{"compound": "Sn3TeSe8", "space_group": "R-3m, No. 166", "system": "sheet, 1 ML", "method": "r2SCAN+D3(BJ)", "energy of cleavage [J/m2]": 0.29}